Simulation summary

compound, symmetry, system, theory, remark, formation enthalpy [eV]
Sn2Si5CGe6, "P1, triclinic", "neutral Si_i defect, 28-atom supercell, elemental reference states", LDA, doubtful: it includes the strain energy of another functional's geometry, 0.36
Ru2NiCuAl2, "P4mm, tetragonal", "neutral Ni_Al defect (8-fold site), 24-atom supercell, elemental reference states", LDA, doubtful: it includes the strain energy of another functional's geometry, 1.86
Sb2SnSe5, "P1, triclinic", "neutral Se_Sb defect (site 1 of 2), 32-atom supercell, elemental reference states", r²SCAN+D3(BJ), doubtful, 1.29
Co5Se8, "I-4m2, tetragonal", "neutral Se_i defect, Co-rich limit, 26-atom supercell", r²SCAN+rVV10, doubtful: it includes the strain energy of another functional's geometry, 2.59